First-principles data

(010)-oriented Ga2 O4 Pb1 surface (Ama2, no. 40) by r²SCAN -> surface formation energy 0.92 J m⁻²
Hf1 Mo1 P1 (P4/nmm, no. 129) by Eliashberg theory (on r²SCAN's linear response, with PBEsol's spin-orbit correction) -> electron–phonon coupling constant times mean square phonon energy (r2SCAN, including any spin–orbit correction) 150 meV², Allen-Dynes logarithmic average frequency ω_ln (r2SCAN, any SOC correction included) 15.6 meV
S2 Sc2 Se1 (Immm, no. 71) by r²SCAN -> bulk modulus B 61 GPa
α-SrTa2O6 by HSE06 -> enthalpy of formation -3.13 eV/atom
Ca1 Mg2 N2 (P-3m1, no. 164) by r²SCAN -> lattice contribution to the thermal conductivity at 300 K, maximized over direction (Boltzmann equation, r2SCAN functional) 16.31 W/(m·K)
Cu2 Ga2 S3 Te1 (C2, no. 5) by HSE06 -> enthalpy of formation -0.62 eV/atom
Ruddlesden-Popper Sr3Fe2O6 (I4/mmm, no. 139) by HSE06 -> theoretical bandgap 3.25 eV
O9 Sn1 V3 (Cc, no. 9), temperature: 50 by Boltzmann equation in the hybrid HSE06 -> HSE06-BTE average phonon linewidth normalized by frequency at 50 K 0.65 %, wave-like tunneling fraction of κ_L at 50 K from the Boltzmann transport equation with HSE06 0.86 %
Ga3 Gd1 Ru1 (Pm-3m, no. 221) by r²SCAN+rVV10 (remark: the magnetic order is undecided) -> magnetization M 0.47 μ_B/atom
N2 Nb3 (R-3c, no. 167) by r²SCAN (remark: without scattering by electrons; metallic, and in good metals electrons carry most of the heat; the lattice part leaves out scattering by electrons, so may be too high) -> electronic thermal conductivity LσT at 300 K (Wiedemann–Franz) 16.00 W/(m·K), lattice thermal conductivity κ_a at 300 K from r2SCAN BTE calculations 57.88 W/(m·K), κ_lat,b (300 K, BTE, r2SCAN) 57.88 W/(m·K), r2SCAN BTE lattice thermal conductivity along c at 300 K 57.20 W/(m·K), isotropic average of the lattice thermal conductivity tensor at 300 K without isotopic disorder (phonon Boltzmann equation, r2SCAN meta-GGA) 57.70 W/(m·K), lattice contribution to the thermal conductivity at 300 K, maximized over direction (Boltzmann equation, r2SCAN functional) 57.88 W/(m·K)
Ca3 Ge2 Li4 N6 (C2/m, no. 12) by HSE06 -> theoretical bandgap 3.82 eV
In1 Ir2 O6 (P21/m, no. 11) by r²SCAN -> crystallographic density D_x 9.56 g/cc, ΔE vs. competing phases 88 meV per atom, crystal binding energy relative to isolated atoms 4.80 eV/atom
(120)-oriented K1 Li3 O4 Pb1 surface (P-1, no. 2) by r²SCAN -> surface formation energy 0.63 J m⁻²
Ge2 O6 Zr1 (P42/mnm, no. 136) by HSE06 -> smallest vertical energy difference, up to 5 eV, between the electron band and the next band near the conduction band edge in HSE06 0.08 eV
Ag2 Ga2 S1 Te3 (C2, no. 5), temperature: 600, bands: hse06, carriers: holes, doping: 19 by r²SCAN's bands fitted to HSE06's (with spin-orbit coupling) -> HSE06+SOC band gap of the bands used 1.32 eV
C3 Hf4 Pd1 (R-3m, no. 166) by r²SCAN+rVV10 -> bulk modulus B 205 GPa